{"formula": "H-transfer step from adsorbed CH3NH to the Ru(10-11) surface, CH3NH* → CH3N* + H*", "xc": "harmonic transition-state theory on RPBE//rev-vdW-DF2", "log10(k_f/s⁻¹) at 200 °C": 6.9, "log10(k_f/s⁻¹) at 300 °C": 8.1, "log10(k_f/s⁻¹) at 400 °C": 8.9, "log₁₀(k_−1/s⁻¹), reverse step, per site with θ = 1 for each reacting adsorbate, T = 300 °C": 0.4}
{"formula": "HfSi", "sg": "#62", "case": "Si interstitial (Si_i)", "xc": "r2SCAN", "Ω_rel (supercell size: 192 sites) [Å³]": 18.8, "shortest defect–Hf distance [angstrom]": 2.42, "Bader net charge of the silicon atom forming the defect [e]": -0.97}
{"formula": "La2InSi2", "sg": "Pbam", "case": "r2SCAN structure, axes c < a < b", "xc": "LAK", "ballistic conductance per unit area across the (001) plane [×10¹⁵ S/m²]": 0.340, "ballistic conductance per unit area across the (100) plane [×10¹⁵ S/m²]": 0.149, "ballistic conductance per unit area across the (010) plane [×10¹⁵ S/m²]": 0.183, "ballistic conductance per unit area across the (110) plane [×10¹⁵ S/m²]": 0.157, "ballistic conductance per unit area across the (101) plane [×10¹⁵ S/m²]": 0.301, "ballistic conductance per unit area across the (011) plane [×10¹⁵ S/m²]": 0.329}
{"formula": "freestanding (111)-oriented HfO2 thin film 5 cation layers thick, cut from the ferroelectric orthorhombic Pca2_1 phase", "case": "polarization along c, HCl adsorbed on both sides, 3 per side per 45 Å² surface cell", "xc": "r2SCAN+rVV10", "remark": "not checked against measurements", "cation interlayer relaxation Δd_1,2 vs. bulk (counted from the P+ surface) [%]": -2.5, "cation interlayer relaxation Δd_2,3 vs. bulk (counted from the P+ surface) [%]": 1.3, "cation interlayer relaxation Δd_3,4 vs. bulk (counted from the P+ surface) [%]": 0.9, "cation interlayer relaxation Δd_4,5 vs. bulk (counted from the P+ surface) [%]": 2.5}
{"formula": "amorphous oxide with a metal composition of In:Ga:Zn = 1:3:2", "case": "Zn atom (bonded to 4 O; 3.18 Å from the defect) at an O vacancy holding one H (charge -1; as H on metal; the missing O was bonded to 1 In, 1 Ga and 1 Zn; nearest metals Zn at 1.5 Å, Ga at 1.6 Å, In at 2.4 Å, Ga at 3.1 Å and Zn at 3.3 Å)", "xc": "LAK on r2SCAN geometries", "remark": "such values missed their lab check; a learned potential made the glass; the structure isn't a minimum in HSE06; metals trap two of the electrons, and in HSE06 such forms are almost never as stable as charge +1", "⁶⁷Zn quadrupolar coupling constant C_Q [MHz]": 20.3}
{"formula": "F-loss channel forming ReOF⁻ in DEA to gaseous ReOF2", "xc": "B2GP-PLYP-D3(BJ)//ωB97X-D3(BJ)", "remark": "not checked against measurements", "thermodynamic threshold energy at 0 K [eV]": 3.21}
{"formula": "short-circuited Ag(111)/wurtzite AlN(0001)/Ag(111) capacitor", "case": "8 cation layers, fcc silver pseudomorphic to the film, single ferroelectric domain, abrupt junctions", "xc": "TASK on r2SCAN+rVV10 geometries", "remark": "not checked against measurements; the electrode is strained by up to 5.3%; an electrode reconstructed", "E_z in the film (+z along the out-of-plane polarization) [MV/cm]": -8.5}
{"formula": "β-Si3N4(0001) with NH2 and NH coverages of 6.0 and 6.0 nm⁻²", "case": "etch step (*N)2(*NH)SiF + HF(g) → (*N)2SiF2···*NH2 (HF adding across the Si-N back bond (to *NH); biaxially strained by -2%), lateral cell size: 1.44 nm²", "xc": "HSE06-D3(BJ)//r2SCAN+rVV10", "remark": "r2SCAN+rVV10 missed its lab check on barriers; a lower path may exist", "activation energy E_a with respect to the adsorbed reactant state [eV]": 1.32, "barrier height relative to the separated reactants [eV]": 0.86, "reverse barrier [eV]": 0.56}
{"formula": "an adatom of Y on free-standing monolayer 2H-WS2", "xc": "r2SCAN+rVV10", "remark": "the carrier is lower when delocalised; the same atoms are lower as another defect; such values missed their lab check", "charge-state transition level (0/1-) referenced to the VBM [eV]": 2.43, "charge-state transition level (0/1-) under the CBM [eV]": -0.45, "defect level ε(0/-1) with respect to the vacuum level [eV]": -3.53}
{"formula": "gaseous CH2(SiCl3)2⁺", "case": "doublet, cation of: bis(trichlorosilyl)methane", "xc": "ωB97X-D3(BJ)", "Si-Cl bond length (min.) [angstrom]": 1.993, "length of the longest Si–Cl bond [angstrom]": 2.163, "C-Si bond length (min.) [angstrom]": 1.838, "length of the longest C–Si bond [angstrom]": 1.843, "bond distance d(C–H) [angstrom]": 1.096}
{"formula": "clean silicon (001) surface with a 2×1 reconstruction", "case": "reaction Ge2H6(g) → Ge2H5* + H* (dissociative adsorption; Ge2H5 goes to the Ge atom and H to the Si atom) at neighbouring atoms of two dimers in one row (bare Si and bare Ge), 2.36 nm² simulation cell", "xc": "r2SCAN+rVV10", "zero-point vibrational contribution to the activation energy out of the adsorbed precursor state [eV]": -0.06, "ZPE correction to the transition state energy, referenced to the separated reactants [eV]": -0.05, "ZPE contribution to the adsorption energy of the precursor state before reaction [eV]": 0.01, "zero-point correction to ΔE_rxn, from the separated reactants to the product [eV]": 0.02}
{"formula": "gaseous TaCl5(thf)", "case": "name: pentachloro(tetrahydrofuran)tantalum", "xc": "binary-encounter-Bethe (BEB) theory on Hartree-Fock orbitals with an ωB97M-V threshold", "remark": "not checked against measurements; its ionization threshold is unsure; Hartree-Fock's electronic state may differ from DFT's", "total electron-impact ionization cross section at 12 eV [Å²]": 0.205, "total electron-impact ionization cross section at 15 eV [Å²]": 2.66, "total electron-impact ionization cross section at 20 eV [Å²]": 9.33, "total electron-impact ionization cross section at 30 eV [Å²]": 18.9, "total electron-impact ionization cross section at 50 eV [Å²]": 27.2, "total electron-impact ionization cross section at 70 eV [Å²]": 29.1}
{"formula": "Br ligand detachment on Al-terminated Al3Ta(110) (Al(CH3CH(CH2)CH3)Br → Al(CH3CH(CH2)CH3) + Br, all species adsorbed)", "xc": "rev-vdW-DF2", "remark": "this method puts whole depositions too far uphill", "Δ_rE for separately adsorbed species [eV]": 0.38}
{"formula": "gas-phase DEA reaction BF2(NH2) + e⁻ → BF(NH2) + F⁻", "xc": "B2GP-PLYP-D3(BJ)//ωB97X-D3(BJ)", "remark": "not checked against measurements", "thermodynamic threshold energy at 0 K [eV]": 3.89}
{"formula": "reaction NH2* + O* → NH* + OH* on Si-terminated CoSi2(111)", "xc": "rev-vdW-DF2", "remark": "this method missed its lab check; a lower minimum lies just before the saddle; the top lies below the separated reactants or products", "E_TS − E_IS, with the reactants adsorbed separately as the initial state [eV]": 0.43}
{"formula": "amorphous oxide with a metal composition of In:Ga:Zn = 1:4:1", "case": "Zn atom (neighbours O at 1.91, 1.99 and 2.03 Å; H at 1.72 Å; nearest metal Ga at 3.12 Å; 1.72 Å from the defect) at an O vacancy holding one H (charge +1; as H on metal; the missing O was bonded to 1 In and 2 Ga; nearest metals Zn at 2.0 Å, In at 2.3 Å, Ga at 2.7 Å, Ga at 3.1 Å and Ga at 3.4 Å)", "xc": "HSE06 ΔSCF on r2SCAN geometries", "remark": "not checked against measurements; a learned potential made the glass; includes a lasting rearrangement of the glass; without the cell's charged background, about 0.2 eV higher per unit of positive charge", "E_B(Zn 2p) − ⟨E_B(Zn 2p, defect-free film)⟩ [eV]": 0.16}
{"formula": "the reaction CH3CH* + O* → CH2CH* + OH* on Co(0001)", "xc": "harmonic transition-state theory on RPBE//rev-vdW-DF2", "base-10 logarithm of the per-site forward rate constant in s⁻¹ at 200 °C and unit coverages": -0.8, "base-10 logarithm of the per-site forward rate constant in s⁻¹ at 300 °C and unit coverages": 1.5, "base-10 logarithm of the per-site forward rate constant in s⁻¹ at 400 °C and unit coverages": 3.1, "log₁₀(k_−1/s⁻¹), reverse step, per site with θ = 1 for each reacting adsorbate, T = 300 °C": 4.3}
{"formula": "Pb2ZrTiO6", "sg": "#160", "case": "vanadium-on-Zr substitution", "xc": "r2SCAN", "Bader charge of the V atom in charge state +1 [e]": 2.31, "Bader charge of the V atom in charge state 0 [e]": 2.14, "Bader charge of the V atom in charge state -1 [e]": 1.93, "Bader charge of the V atom in charge state -2 [e]": 1.67}
{"formula": "methylated amorphous SiO2 as a model for SiOCH, with 2.8 Si–CH3 nm⁻² and 1.4 OH nm⁻²", "case": "reaction O-H* + Ru(tmm)(CO)3 → O-Ru(CO)3(tmm·H)* (Ru(tmm)(CO)3 = tricarbonyl(trimethylenemethane)ruthenium) at a full inhibitor layer of octylphosphonic acid (bound by OctPO3H2 + OH* → PC8H18O3* + H2O; 0.7 per nm²), in-plane cell area 1.45 nm², pressure of the gas 10 Pa", "xc": "transition-state theory on rev-vdW-DF2//r2SCAN+rVV10", "remark": "not checked against measurements; one patch of a glass that a learned potential made; the slab may have a lower form; with estimated vibrations", "common logarithm of the forward reaction rate coefficient (per second, from the adsorbed state) at 250 °C": -10.7}
{"formula": "amorphous In-Ga-Zn oxide (In:Ga:Zn = 5:1:3)", "case": "O atom (bonded to 2 In and 1 Ga at 1.86 to 2.24 Å), defect-free, quenched sample 2", "xc": "LAK on r2SCAN geometries", "remark": "such values missed their lab check; a learned potential made the glass", "nuclear quadrupole coupling constant C_Q of ¹⁷O [MHz]": 4.05}
{"formula": "fcc Cu", "case": "Cu vacancy (V_Cu), ground-state configuration along the migration path", "xc": "r2SCAN", "remark": "the same calculation in PBEsol missed its lab check", "V_rel [Å³]": -3.9}
{"formula": "clean iridium (111) surface", "case": "reaction aniline → NHPh* + H* (by N-H scission), 1.02 nm² periodic slab model", "xc": "r2SCAN+rVV10", "remark": "this method missed its lab check on barriers", "reaction barrier from the adsorbed state [eV]": 1.06, "TS energy relative to separated reactants [eV]": -1.86}
{"formula": "ZB InP", "case": "Au-on-In substitution (Au_In), total spin moment of 3 μB in the +1 charge state and 2 μB in the 0 charge state", "xc": "DD-r2SCAN", "remark": "the spin is unsure; such values missed their lab check", "full width at half maximum of the emission band at 0 K for electron capture at charge +1 [eV]": 0.12}
{"formula": "thermal ALD cycle Ru(CO)5 → purge → Al(CH3)2Cl → purge → H2 → purge for RuAl on the Al-terminated (100) surface of RuAl", "case": "doses: 10 Pa for 2 s then 100 Pa for 10 s then 100 Pa for 10 s, with 5 s purges", "xc": "a mean-field microkinetic model on rev-vdW-DF2 (worse than guessing on published processes)", "remark": "this model missed its lab check; growth from the precursor alone may be false; the model has no sink for the precursor's carbon, so any that stays limits growth; self-limited growth, off the film's composition, with solid C favoured", "net growth per cycle of aluminum at a deposition temperature of 400 °C [atoms/nm²]": 0.71, "net growth per cycle of ruthenium at a deposition temperature of 400 °C [atoms/nm²]": 0.28}
{"formula": "a-InGaZnO4 (low density, 5.53 g/cc)", "case": "Ga atom (bonded to 4 O; 2.50 Å from the defect) at interstitial H (charge +1; as a hydroxyl; nearest metals Zn at 2.3 Å, Ga at 2.5 Å, In at 2.6 Å, Zn at 2.8 Å and In at 2.9 Å)", "xc": "LAK on r2SCAN geometries", "remark": "such values missed their lab check; a learned potential made the glass", "⁷¹Ga C_Q [MHz]": 7.1}
{"formula": "Si3Ge (P-4m2) doped with antimony to 3.8×10²⁰ cm⁻³ (3.12% of the germanium sites)", "case": "ordered alloy, neutral dopants in a periodic supercell, undoped r2SCAN lattice parameters, without SOC", "xc": "HSE06 on r2SCAN geometries", "remark": "not checked against measurements", "free-electron count per dopant": 1, "calculated host bandgap before doping [eV]": 0.905}
{"formula": "gas-phase reaction SnBr3 → SnBr2 + Br", "xc": "a collision-limit estimate on r2SCAN-D4//PBE0-D3(BJ)", "remark": "not checked against measurements", "log10 k_∞ (s⁻¹), upper bound, 200 °C": -1.3, "log10 k_∞ (s⁻¹), upper bound, 300 °C": 1.8, "log10 k_∞ (s⁻¹), upper bound, 400 °C": 4.0}
{"formula": "F-loss channel forming MgCl⁻ in DEA to gaseous MgFCl", "xc": "CCSD(T)//ωB97X-D3(BJ)", "remark": "not checked against measurements", "thermodynamic threshold energy at 0 K [eV]": 4.46}
{"formula": "the gas-phase dissociative electron attachment e⁻ + InMe(dmp) → In(dmp) + CH3⁻", "case": "dmp: 3-dimethylaminopropyl", "xc": "ωB97M-V//ωB97X-D3(BJ)", "remark": "not checked against measurements", "thermodynamic threshold energy at 0 K [eV]": 1.25}
{"formula": "4H-SiC", "case": "In-on-C substitution (In_C), hexagonal C position in the 4H lattice, charge q = +2, 3 unpaired e⁻, free-carrier scattering omitted, defects at 1E20/cm3", "xc": "r2SCAN + T-matrix and Boltzmann transport", "remark": "this method missed its lab check on dopants that give free carriers; leaves out scattering by the defect's spin or reorientation", "mode-averaged phonon scattering rate at 2 THz due solely to defect-induced mass disorder [ns⁻¹]": 1.2, "mode-averaged phonon scattering rate at 3 THz due solely to defect-induced mass disorder [ns⁻¹]": 9.6, "mode-averaged phonon scattering rate at 4 THz due solely to defect-induced mass disorder [ns⁻¹]": 67, "mode-averaged phonon scattering rate at 6 THz due solely to defect-induced mass disorder [ns⁻¹]": 330, "mode-averaged phonon scattering rate at 8 THz due solely to defect-induced mass disorder [ns⁻¹]": 81, "mode-averaged phonon scattering rate at 12 THz due solely to defect-induced mass disorder [ns⁻¹]": 75}
{"formula": "(33-64) twin interface in TaN (WC type)", "xc": "PBEsol", "remark": "not checked against measurements; a lower structure may exist", "grain boundary formation energy [J/m^2]": 3.699}
{"formula": "gas-phase reaction ZnCl2(NHMe2) → ZnCl2 + HNMe2", "xc": "a collision-limit estimate on PBE0-D3(BJ)", "remark": "not checked against measurements", "log10 k_∞ (s⁻¹), upper bound, 200 °C": 6.0, "log10 k_∞ (s⁻¹), upper bound, 300 °C": 8.0, "log10 k_∞ (s⁻¹), upper bound, 400 °C": 9.3}